r²SCAN run on Pd3Se4 [#227] finished: v_F,rms = 0.37 ×10⁶ m/s, logarithmic average phonon frequency ω_log = 11 meV, coupling-weighted RMS phonon energy = 16 meV, electron-phonon coupling constant λ times mean square phonon energy = 100 meV², phonon energy at which the cumulative electron-phonon coupling λ(ω) reaches half its total = 13 meV, energy of the highest-frequency phonon mode = 30 meV
r²SCAN run on In2IrSm [#63] finished: v_F,rms = 0.51 ×10⁶ m/s, logarithmic average phonon frequency ω_log = 9.4 meV, coupling-weighted RMS phonon energy = 11 meV, electron-phonon coupling constant λ times mean square phonon energy = 63 meV², phonon energy at which the cumulative electron-phonon coupling λ(ω) reaches half its total = 9.5 meV, energy of the highest-frequency phonon mode = 21 meV
r²SCAN run on hcp Al [P63/mmc] finished: v_F,rms = 1.61 ×10⁶ m/s, logarithmic average phonon frequency ω_log = 24 meV, coupling-weighted RMS phonon energy = 29 meV, electron-phonon coupling constant λ times mean square phonon energy = 370 meV², phonon energy at which the cumulative electron-phonon coupling λ(ω) reaches half its total = 28 meV, energy of the highest-frequency phonon mode = 42 meV
r²SCAN run on PtLa5Se4 [#139] finished: v_F,rms = 0.42 ×10⁶ m/s, logarithmic average phonon frequency ω_log = 7.2 meV, coupling-weighted RMS phonon energy = 9.8 meV, electron-phonon coupling constant λ times mean square phonon energy = 48 meV², phonon energy at which the cumulative electron-phonon coupling λ(ω) reaches half its total = 7.2 meV, energy of the highest-frequency phonon mode = 22 meV
r²SCAN run on Ti4MoIr3 [I4/mmm] finished: v_F,rms = 0.40 ×10⁶ m/s, logarithmic average phonon frequency ω_log = 15 meV, coupling-weighted RMS phonon energy = 20 meV, electron-phonon coupling constant λ times mean square phonon energy = 190 meV², phonon energy at which the cumulative electron-phonon coupling λ(ω) reaches half its total = 13 meV, energy of the highest-frequency phonon mode = 44 meV
r²SCAN run on Hf2NbTe2 [I4/mmm] finished: v_F,rms = 0.52 ×10⁶ m/s, logarithmic average phonon frequency ω_log = 13 meV, coupling-weighted RMS phonon energy = 16 meV, electron-phonon coupling constant λ times mean square phonon energy = 97 meV², phonon energy at which the cumulative electron-phonon coupling λ(ω) reaches half its total = 15 meV, energy of the highest-frequency phonon mode = 29 meV
PBEsol+SOC run on BiBa2 [#139] finished: v_F,rms = 0.29 ×10⁶ m/s, logarithmic average phonon frequency ω_log = 5.5 meV, coupling-weighted RMS phonon energy = 6.3 meV, electron-phonon coupling constant λ times mean square phonon energy = 21 meV², phonon energy at which the cumulative electron-phonon coupling λ(ω) reaches half its total = 4.9 meV, energy of the highest-frequency phonon mode = 12 meV
r²SCAN run on CuLa2Sb4 [#115] finished: v_F,rms = 0.80 ×10⁶ m/s, logarithmic average phonon frequency ω_log = 9.8 meV, coupling-weighted RMS phonon energy = 12 meV, electron-phonon coupling constant λ times mean square phonon energy = 52 meV², phonon energy at which the cumulative electron-phonon coupling λ(ω) reaches half its total = 10 meV, energy of the highest-frequency phonon mode = 26 meV
r²SCAN run on In3Au3Sr [#59] finished: v_F,rms = 0.79 ×10⁶ m/s, logarithmic average phonon frequency ω_log = 7.3 meV, coupling-weighted RMS phonon energy = 9.7 meV, electron-phonon coupling constant λ times mean square phonon energy = 41 meV², phonon energy at which the cumulative electron-phonon coupling λ(ω) reaches half its total = 6.6 meV, energy of the highest-frequency phonon mode = 20 meV
PBEsol+SOC run on PtSbSe [#198] finished: v_F,rms = 0.44 ×10⁶ m/s, logarithmic average phonon frequency ω_log = 12 meV, coupling-weighted RMS phonon energy = 14 meV, electron-phonon coupling constant λ times mean square phonon energy = 100 meV², phonon energy at which the cumulative electron-phonon coupling λ(ω) reaches half its total = 11 meV, energy of the highest-frequency phonon mode = 24 meV
PBEsol+SOC run on CuPt7 [#225] finished: v_F,rms = 0.42 ×10⁶ m/s, logarithmic average phonon frequency ω_log = 13 meV, coupling-weighted RMS phonon energy = 14 meV, electron-phonon coupling constant λ times mean square phonon energy = 79 meV², phonon energy at which the cumulative electron-phonon coupling λ(ω) reaches half its total = 13 meV, energy of the highest-frequency phonon mode = 26 meV
PBEsol+SOC run on TlMg2 [#189] finished: v_F,rms = 0.81 ×10⁶ m/s, logarithmic average phonon frequency ω_log = 8.1 meV, coupling-weighted RMS phonon energy = 14 meV, electron-phonon coupling constant λ times mean square phonon energy = 97 meV², phonon energy at which the cumulative electron-phonon coupling λ(ω) reaches half its total = 6.6 meV, energy of the highest-frequency phonon mode = 29 meV
r²SCAN run on PtTe [#166] finished: v_F,rms = 0.83 ×10⁶ m/s, logarithmic average phonon frequency ω_log = 9.3 meV, coupling-weighted RMS phonon energy = 12 meV, electron-phonon coupling constant λ times mean square phonon energy = 64 meV², phonon energy at which the cumulative electron-phonon coupling λ(ω) reaches half its total = 9.0 meV, energy of the highest-frequency phonon mode = 22 meV
r²SCAN run on Zr4Al3 [P6/mmm] finished: v_F,rms = 0.51 ×10⁶ m/s, density of states at the Fermi level for both spins = 0.46 per eV per atom, electron-phonon interaction constant λ_el-ph = 0.30, electron–phonon transport coupling constant λ_tr = 0.32, median phonon energy weighted by α_tr²F(ω)/ω = 19 meV, energy below which phonons contribute half of the electrical resistivity at 77 K = 18 meV
r²SCAN run on SrYPt2As2 [P63/mmc] finished: v_F,rms = 0.65 ×10⁶ m/s, logarithmic average phonon frequency ω_log = 11 meV, coupling-weighted RMS phonon energy = 13 meV, electron-phonon coupling constant λ times mean square phonon energy = 74 meV², phonon energy at which the cumulative electron-phonon coupling λ(ω) reaches half its total = 9.8 meV, energy of the highest-frequency phonon mode = 30 meV
r²SCAN run on NiBa2Si3 [#189] finished: v_F,rms = 0.40 ×10⁶ m/s, logarithmic average phonon frequency ω_log = 14 meV, coupling-weighted RMS phonon energy = 22 meV, electron-phonon coupling constant λ times mean square phonon energy = 190 meV², phonon energy at which the cumulative electron-phonon coupling λ(ω) reaches half its total = 12 meV, energy of the highest-frequency phonon mode = 60 meV
r²SCAN run on GaNb2C MAX phase [#194] finished: v_F,rms = 0.51 ×10⁶ m/s, logarithmic average phonon frequency ω_log = 23 meV, coupling-weighted RMS phonon energy = 33 meV, electron-phonon coupling constant λ times mean square phonon energy = 480 meV², phonon energy at which the cumulative electron-phonon coupling λ(ω) reaches half its total = 22 meV, energy of the highest-frequency phonon mode = 78 meV
r²SCAN run on Zn2Ca [#194] finished: v_F,rms = 0.64 ×10⁶ m/s, logarithmic average phonon frequency ω_log = 13 meV, coupling-weighted RMS phonon energy = 15 meV, electron-phonon coupling constant λ times mean square phonon energy = 93 meV², phonon energy at which the cumulative electron-phonon coupling λ(ω) reaches half its total = 13 meV, energy of the highest-frequency phonon mode = 27 meV
GGA-PBEsol run on Ni16Zr3Y5As12 [#189] finished: v_F,rms = 0.15 ×10⁶ m/s, logarithmic average phonon frequency ω_log = 17 meV, coupling-weighted RMS phonon energy = 19 meV, electron-phonon coupling constant λ times mean square phonon energy = 140 meV², phonon energy at which the cumulative electron-phonon coupling λ(ω) reaches half its total = 17 meV, energy of the highest-frequency phonon mode = 40 meV
r²SCAN run on TbCuSb2 [P4/nmm] finished: v_F,rms = 0.87 ×10⁶ m/s, logarithmic average phonon frequency ω_log = 9.4 meV, coupling-weighted RMS phonon energy = 12 meV, electron-phonon coupling constant λ times mean square phonon energy = 63 meV², phonon energy at which the cumulative electron-phonon coupling λ(ω) reaches half its total = 11 meV, energy of the highest-frequency phonon mode = 22 meV
PBEsol+SOC run on ScHfN2 [P4/mmm] finished: v_F,rms = 0.98 ×10⁶ m/s, logarithmic average phonon frequency ω_log = 38 meV, coupling-weighted RMS phonon energy = 48 meV, electron-phonon coupling constant λ times mean square phonon energy = 900 meV², phonon energy at which the cumulative electron-phonon coupling λ(ω) reaches half its total = 40 meV, energy of the highest-frequency phonon mode = 75 meV
r²SCAN run on Pd2Ga3 [P-3m1] finished: v_F,rms = 0.81 ×10⁶ m/s, logarithmic average phonon frequency ω_log = 12 meV, coupling-weighted RMS phonon energy = 14 meV, electron-phonon coupling constant λ times mean square phonon energy = 86 meV², phonon energy at which the cumulative electron-phonon coupling λ(ω) reaches half its total = 12 meV, energy of the highest-frequency phonon mode = 29 meV
PBEsol+SOC run on ScZrBi [P4/nmm] finished: v_F,rms = 0.33 ×10⁶ m/s, logarithmic average phonon frequency ω_log = 12 meV, coupling-weighted RMS phonon energy = 16 meV, electron-phonon coupling constant λ times mean square phonon energy = 120 meV², phonon energy at which the cumulative electron-phonon coupling λ(ω) reaches half its total = 13 meV, energy of the highest-frequency phonon mode = 29 meV
r²SCAN run on Ga5Mg2 [#139] finished: v_F,rms = 0.90 ×10⁶ m/s, logarithmic average phonon frequency ω_log = 14 meV, coupling-weighted RMS phonon energy = 18 meV, electron-phonon coupling constant λ times mean square phonon energy = 120 meV², phonon energy at which the cumulative electron-phonon coupling λ(ω) reaches half its total = 15 meV, energy of the highest-frequency phonon mode = 32 meV
r²SCAN run on In3Pd2Ba [#63] finished: v_F,rms = 0.47 ×10⁶ m/s, logarithmic average phonon frequency ω_log = 8.7 meV, coupling-weighted RMS phonon energy = 11 meV, electron-phonon coupling constant λ times mean square phonon energy = 59 meV², phonon energy at which the cumulative electron-phonon coupling λ(ω) reaches half its total = 9.1 meV, energy of the highest-frequency phonon mode = 26 meV
r²SCAN run on La4RuRh2 [C2/m] finished: v_F,rms = 0.39 ×10⁶ m/s, logarithmic average phonon frequency ω_log = 8.5 meV, coupling-weighted RMS phonon energy = 9.9 meV, electron-phonon coupling constant λ times mean square phonon energy = 39 meV², phonon energy at which the cumulative electron-phonon coupling λ(ω) reaches half its total = 8.7 meV, energy of the highest-frequency phonon mode = 20 meV
r²SCAN run on MgIn [P4/mmm] finished: v_F,rms = 1.49 ×10⁶ m/s, logarithmic average phonon frequency ω_log = 11 meV, coupling-weighted RMS phonon energy = 14 meV, electron-phonon coupling constant λ times mean square phonon energy = 98 meV², phonon energy at which the cumulative electron-phonon coupling λ(ω) reaches half its total = 9.8 meV, energy of the highest-frequency phonon mode = 28 meV
r²SCAN run on Zr5Si3N [P63/mcm] finished: v_F,rms = 0.38 ×10⁶ m/s, logarithmic average phonon frequency ω_log = 14 meV, coupling-weighted RMS phonon energy = 21 meV, electron-phonon coupling constant λ times mean square phonon energy = 210 meV², phonon energy at which the cumulative electron-phonon coupling λ(ω) reaches half its total = 15 meV, energy of the highest-frequency phonon mode = 72 meV
PBEsol+SOC run on Pt2Ta [#63] finished: v_F,rms = 0.50 ×10⁶ m/s, logarithmic average phonon frequency ω_log = 9.5 meV, coupling-weighted RMS phonon energy = 12 meV, electron-phonon coupling constant λ times mean square phonon energy = 56 meV², phonon energy at which the cumulative electron-phonon coupling λ(ω) reaches half its total = 11 meV, energy of the highest-frequency phonon mode = 24 meV
r²SCAN run on CuHoSb2 [#129] finished: v_F,rms = 0.87 ×10⁶ m/s, logarithmic average phonon frequency ω_log = 9.3 meV, coupling-weighted RMS phonon energy = 12 meV, electron-phonon coupling constant λ times mean square phonon energy = 62 meV², phonon energy at which the cumulative electron-phonon coupling λ(ω) reaches half its total = 11 meV, energy of the highest-frequency phonon mode = 22 meV
r²SCAN run on PtSi2 [#58] finished: v_F,rms = 0.54 ×10⁶ m/s, logarithmic average phonon frequency ω_log = 18 meV, coupling-weighted RMS phonon energy = 26 meV, electron-phonon coupling constant λ times mean square phonon energy = 280 meV², phonon energy at which the cumulative electron-phonon coupling λ(ω) reaches half its total = 15 meV, energy of the highest-frequency phonon mode = 57 meV
r²SCAN run on Zr3GeN [Cmcm] finished: v_F,rms = 0.39 ×10⁶ m/s, logarithmic average phonon frequency ω_log = 23 meV, coupling-weighted RMS phonon energy = 29 meV, electron-phonon coupling constant λ times mean square phonon energy = 300 meV², phonon energy at which the cumulative electron-phonon coupling λ(ω) reaches half its total = 22 meV, energy of the highest-frequency phonon mode = 67 meV